DFT results

* C2H9N4O4P (Cc): HSE06+D3 (remark: doubtful) electron band mass 3.01 m_0
* cyanogen (Pbca), 2 GPa: rev-vdW-DF2 electron band mass 1.85 m_0